First-principles data

a single Ir adatom at a B step (with a triangular microfacet) of Re(0001) | transition-state theory on RPBE with r2SCAN+rVV10's prefactor (remark: the same calculation in r2SCAN+rVV10 missed its lab check on barriers) | jump rate per path over the step edge to the lower terrace at 25 °C: 64000 s⁻¹ | jump rate per path over the step edge to the lower terrace at 100 °C: 2.2e+06 s⁻¹ | jump rate per path over the step edge to the lower terrace at 250 °C: 1.2e+08 s⁻¹ | jump rate per path over the step edge to the lower terrace at 400 °C: 1.1e+09 s⁻¹
H adatom on Ru(10-15) already carrying 8.9 CO species/nm², simulation cell of 1.35 nm² in the surface plane | rev-vdW-DF2 (remark: the search may have missed a lower arrangement of the layer) | net charge of the adsorbed species by Bader analysis: -0.21 e | work function shift upon adsorption: 0.01 eV | upper end of the adsorbate's harmonic vibrational spectrum: 1164 cm⁻¹
hydroxylated MgO(111), with 13.1 bridging OH per nm², F atom (in F5W; bonded to W; accepting 2 H bonds from O; one of 5 alike) of reacted WF6 (split into F5OW (with O from the slab, with no bond to the surface) and F (on Mg)), coverage 1.09 per nm² | PBEsol ΔSCF on r2SCAN+rVV10 geometries (remark: not checked against measurements; other products may be lower) | EB(F 1s) − EB(F 1s, F bonded to W in WF6 gas): -5.37 eV
reaction 1/2 W(s) + HI(g) → 1/2 WI2(s) + 1/2 H2(g) | RPBE//rev-vdW-DF2 (remark: not checked against measurements) | ΔEel for the reaction: -0.26 eV | free energy change of the reaction at 200 °C, 1 bar of each gas: 0.22 eV | free energy change of the reaction at 300 °C, 1 bar of each gas: 0.31 eV | free energy change of the reaction at 400 °C, 1 bar of each gas: 0.40 eV